* loss of one F atom from adsorbed IrF$_{6}$ to the Ir(211) surface, leaving IrF$_{5}$* and F*, at a boron precoverage of 3.7 atoms per nm², surface cell area 1.09 nm²: optB88-vdW//rev-vdW-DF2 (remark: the same calculation in rev-vdW-DF2 missed its lab check on clean surfaces' barriers; the clean surface was searched harder than the layer; the clean surface's value is doubtful; further bonds break past the saddle) coverage-induced shift of the transition-state energy from its clean-surface value, both relative to the gas phase -1.28 eV
* reaction MoCp2Cl2* + O* → Mo(cyclo[CCHCHCHCH])CpCl2* + OH* on Mo(110) precovered with 9.1 O per nm², surface cell area 1.75 nm²: optB88-vdW//rev-vdW-DF2 (remark: the same calculation in rev-vdW-DF2 missed its lab check on clean surfaces' barriers; the barrier may be far too high, as the path may not begin at the reactant's lowest pose; the clean surface's value is doubtful; the clean surface was searched harder than the layer; it binds differently on the clean surface; the clean surface's cell may differ in width) coverage-induced shift of the transition-state energy from its clean-surface value, both relative to the gas phase 2.07 eV
* the reaction CH3CH(CH3)OH* → CH3C(CH3)OH* + H* on Ru(0001) precovered with 2.9 CH2CHCH2 per nm², 1.02 nm² cell: rev-vdW-DF2 (remark: this method missed its lab check on clean surfaces' barriers; it binds differently on the clean surface) coverage-induced shift of the transition-state energy from its clean-surface value, both relative to the gas phase 0.39 eV
* the reaction Rh(Me-amd)(CO)2* → Rh(CO)2* + Me-amd* on Rh(111) precovered with 1.9 Me-amd per nm², 1.57 nm² cell, Me-amd: N,N'-dimethylacetamidinate: optB88-vdW//rev-vdW-DF2 (remark: the same calculation in rev-vdW-DF2 missed its lab check on clean surfaces' barriers; the saddle has no imaginary mode on a rigid slab; the saddle is mainly another motion than the bond's breaking; it binds differently on the clean surface) coverage-induced shift of the transition-state energy from its clean-surface value, both relative to the gas phase -0.13 eV